When a struck Al lattice atom in AlAs (F4̄3m, cubic) (bonded to 4 As, 144-atom cell at 0 K, kicked along [-1 0.15 0.55], 46° from pointing at a bonded neighbour, on a line that passes 1.1 Å from the As atom 4.6 Å ahead) is calculated with r2SCAN molecular dynamics (remark: not checked against measurements; from the kinematics of one head-on collision with a free atom), the threshold Xe ion energy for any lasting displacement damage is 50.2 eV and the E_min of electrons to transfer Ed (any surviving defect) is 275 keV.
When a struck Al lattice atom in AlN (P6₃mc, hexagonal) (wurtzite structure, bonded to 4 N, 192-atom cell at 0 K, kicked along [-0.52 1 -0.48 0.13], 41° from pointing at a bonded neighbour, on a line that passes 0.4 Å from the Al atom 3.1 Å ahead) is calculated with r2SCAN molecular dynamics (remark: not checked against measurements; from the kinematics of one head-on collision with a free atom), the threshold Xe ion energy for any lasting displacement damage is 104 eV and the E_min of electrons to transfer Ed (any surviving defect) is 490 keV.
When a recoiling P atom in GaP (F-43m) (bonded to 4 Ga, 144-atom cell at 0 K, kicked along [0.75 0.4 1], 54° from pointing at a bonded neighbour, on a line that passes 1.3 Å from the P atom 3.6 Å ahead) is calculated with r2SCAN molecular dynamics (remark: not checked against measurements; the damage lies in a narrow window, as a stronger kick left none; from the kinematics of one head-on collision with a free atom), the threshold Xe ion energy for any lasting displacement damage is 22.2 eV and the E_min of electrons to transfer Ed (any surviving defect) is 166 keV.
When a struck Sb lattice atom in Sb₂Te₃ (tetradymite structure, bonded to 6 Te, 140-atom cell at 0 K, at r2SCAN+rVV10's lattice, kicked about 3° off the line of one of its bonds, away from that neighbour, 3° from pointing at a bonded neighbour, 127° from the c axis, on a line that passes 0.2 Å from the Te atom 3.2 Å ahead) is calculated with r2SCAN molecular dynamics (remark: not checked against measurements; from the kinematics of one head-on collision with a free atom), the threshold Xe ion energy for any lasting displacement damage is 21.6 eV and the E_min of electrons to transfer Ed (any surviving defect) is 708 keV.